DFT results

| Crystal | Space group | System | Functional | Remark | Result |
|---|---|---|---|---|---|
| KNiO6I | P312, #149 | - | r2SCAN | doubtful: two programs disagree under PBEsol | median energy of optical transitions 4.032 eV |
| 2H-YCuO2 | - | -4.5% biaxial strain in the (0001) plane | G0W0+BSE | - | median energy of optical transitions 6.055 eV |
| CsSrBr3 | P4/mbm | - | r2SCAN | - | median energy of optical transitions 9.242 eV |
| beta-PbO | Pbcm | -1% uniaxial strain along [010] | AK13 | - | median energy of optical transitions 6.036 eV |
| CsVBr6 | F-43m, #216 | - | r2SCAN | - | median energy of optical transitions 1.700 eV |
| ScGeIO6 | P312, #149 | - | PBEsol | doubtful: the cell's symmetry or starting geometry may have kept it from a lower structure | median energy of optical transitions 5.808 eV |
| monoclinic Ba2BiTaO6 | - | -0.75% uniaxial strain along [001] | r2SCAN | - | median energy of optical transitions 7.111 eV; E_strained − E_unstrained 0.515 meV/atom; uniaxial stress σ (positive in tension) -1.281 GPa |
| NaCd2InS4 | Fmm2, #42 | - | PBEsol | - | median energy of optical transitions 5.482 eV |
| RbLiGeF6 | P312, #149 | +3% biaxial strain in the (11-20) plane, other dimensions held | HSE06+BSE | - | median energy of optical transitions 13.64 eV |
| aluminium tetraoxycarbide | Cmc21, #36 | +6.75% shear strain between [010] and [100] | r2SCAN | - | median energy of optical transitions 9.740 eV; E_strained − E_unstrained 11.65 meV/atom; shear stress component 4.486 GPa |
| Zn8S5Se2Te | P3m1 | -0.75% biaxial strain in the (0001) plane | r2SCAN | - | median energy of optical transitions 6.230 eV; E_strained − E_unstrained 1.196 meV/atom; mean in-plane stress σ_∥ (positive = tensile) -1.089 GPa |